DFT results

## Nb4Zn in Fmmm
DFT-r2SCAN results
NN Nb–Nb separation: 2.77 Å
NN Zn–Zn separation: 2.77 Å

## La2CuGa10 in I4/mmm
DFT-r2SCAN results
ρλ along the worst axis: 87.9 ×10⁻¹⁶ Ω m²

## La3Co3Ga in Cmcm
DFT-r2SCAN results
net magnetic moment μ: 0.00 μ_B/atom

## Sc2MnNi3 in P63/mmc
DFT-r2SCAN results
volume per atom: 14.2 Å3/atom

## tetragonal BiMgSrF in P4/nmm
r2SCAN+rVV10 results
me* in the ab plane: 0.20 m_e
effective electron mass in the c direction: 1.0 m_e

## monoclinic Ga5Rh2La5 in C2/m
DFT-r2SCAN results
La 5d partial density of states at the Fermi level per eV per La atom: 0.76
La 4f partial density of states at the Fermi level per eV per La atom: 0.11
Rh 4d partial density of states at the Fermi level per eV per Rh atom: 0.56
Ga 4s partial density of states at the Fermi level per eV per Ga atom: 0.036
Ga 4p partial density of states at the Fermi level per eV per Ga atom: 0.66

## monoclinic Y2PmLi3S6 in C2/m
DFT-r2SCAN results
nearest-neighbour bond length d(Li–S): 2.68 Å
nearest-neighbour bond length d(Y–S): 2.74 Å
nearest-neighbour bond length d(Pm–S): 2.80 Å

## monoclinic C15H21BrO2 in P21
r2SCAN+rVV10 results
formation energy: -0.19 eV per atom

## tetragonal Al4IrCeSi2 in P4/mmm
DFT-r2SCAN results
ρλ along the worst axis: 45.6 ×10⁻¹⁶ Ω m²

## orthorhombic CuTlTeSe3 in Cmcm
r2SCAN+rVV10 results
centre of gravity of the occupied Te 5s states with respect to the Fermi energy: -11.74 eV
n(Te 5p) per atom summed over filled states: 3.3
n(Se 4p) per atom summed over filled states: 4.5
centre of gravity of the occupied Se 4p states with respect to the Fermi energy: -2.99 eV

## Ti3Pt7 in C2/m
DFT-r2SCAN results
formation energy: -0.94 eV per atom

## hexagonal NbTa2B6 in P6/mmm
DFT-r2SCAN results
lightness (L*): 87
CIE 1976 a* coordinate: -1
CIE b*: 2
chroma in the CIE L*a*b* colour space: 2